First-principles data

Compound  Case  Method  Remark  Activation barrier relative to the adsorbed reactant [eV]  Reverse activation barrier from the separately adsorbed products [eV]  Transition-state energy relative to the gas-phase reactant [eV]
reaction H2* → 2 H* on Mo(110) precovered with 1.7 PhMe per nm²  1.75 nm² cell  r2SCAN+rVV10//rev-vdW-DF2  the same calculation in rev-vdW-DF2 missed its lab check on clean surfaces' barriers; the search may have missed a lower arrangement of the layer  0.00  1.20  -0.43